DFT results

[HISS] F occupying the oxygen site in a-InGaZnO₄ cooled from the melt at 3 K/ps (remark: a learned potential made the glass; not checked against measurements): σ(ΔE_rxn) over sites for filling V_O from ½F₂ (q = 0 → +1, EF = EC) = 0.44 eV, σ(ΔE_rxn) over sites for filling V_O from ½F₂ (q = +2 → +1, EF = EC) = 0.78 eV
[HSE06 (relaxed in HSE06)] substitutional F at the O site in a-InGaZnO with In:Ga:Zn = 4:1:1 (remark: a learned potential made the glass; not checked against measurements; the sites that gave a value needn't be typical): σ(ΔE_rxn) over sites for filling V_O from ½F₂ (q = 0 → +1, EF = EC) = 0.15 eV, σ(ΔE_rxn) over sites for filling V_O from ½F₂ (q = +2 → +1, EF = EC) = 0.31 eV
[HISS] substitutional N at the O site in a-InGaZnO with In:Ga:Zn = 1:4:1 (remark: a learned potential made the glass; not checked against measurements, and a related check on crystals missed): σ(ΔE_rxn) over sites for filling V_O from ½N₂ (q = 0 → -1, EF = EC) = 0.61 eV, σ(ΔE_rxn) over sites for filling V_O from ½N₂ (q = +2 → -1, EF = EC) = 0.88 eV
[HISS] F on O's site in amorphous In-Zn oxide (In:Zn = 1:1) (remark: a learned potential made the glass; not checked against measurements; the sites that gave a value needn't be typical): σ(ΔE_rxn) over sites for filling V_O from ½F₂ (q = 0 → +1, EF = EC) = 0.43 eV
[HISS] chlorine substituting for oxygen in amorphous gallium zinc oxide with Ga:Zn = 1:5 (remark: a learned potential made the glass; not checked against measurements): σ(ΔE_rxn) over sites for filling V_O from ½Cl₂ (q = 0 → +1, EF = EC) = 0.64 eV, σ(ΔE_rxn) over sites for filling V_O from ½Cl₂ (q = +2 → +1, EF = EC) = 0.66 eV
[r²SCAN] substitutional F at the O site in a-InGaZnO with In:Ga:Zn = 3:1:1 (remark: a learned potential made the glass; not checked against measurements; the sites that gave a value needn't be typical): σ(ΔE_rxn) over sites for filling V_O from ½F₂ (q = 0 → +1, EF = EC) = 0.51 eV, σ(ΔE_rxn) over sites for filling V_O from ½F₂ (q = +2 → +1, EF = EC) = 0.49 eV
[r²SCAN] amorphous In₂O₃ with one O atom replaced by F (remark: a learned potential made the glass; not checked against measurements; the sites that gave a value needn't be typical): σ(ΔE_rxn) over sites for filling V_O from ½F₂ (q = 0 → +1, EF = EC) = 0.24 eV, σ(ΔE_rxn) over sites for filling V_O from ½F₂ (q = +2 → +1, EF = EC) = 0.50 eV
[HSE06] chlorine substituting for oxygen in amorphous indium gallium oxide with In:Ga = 3:1 (remark: a learned potential made the glass; not checked against measurements): σ(ΔE_rxn) over sites for filling V_O from ½Cl₂ (q = +2 → +1, EF = EC) = 0.48 eV
[HISS] substitutional F at the O site in a-InGaZnO with In:Ga:Zn = 3:2:1 (remark: a learned potential made the glass; not checked against measurements): σ(ΔE_rxn) over sites for filling V_O from ½F₂ (q = 0 → +1, EF = EC) = 0.38 eV, σ(ΔE_rxn) over sites for filling V_O from ½F₂ (q = +2 → +1, EF = EC) = 0.32 eV